DFT results

formula	space group	theory	result
Er2Mn3Al	R-3m	r2SCAN	shear modulus G 51 GPa; E 122 GPa
hexagonal Ga2SiO5	P63/mmc	r2SCAN	volume 10.3 Å^3/atom
hexagonal W2Fe4MgBa5KRbO19	P63mc	r2SCAN	ΔHf -2.50 eV atom⁻¹
monoclinic Zn4CdTe5	P21	AMSET (on r²SCAN's bands)	electron mobility in the cell 635.2 cm² V⁻¹ s⁻¹; hole drift mobility in the PV cell 62.4 cm² V⁻¹ s⁻¹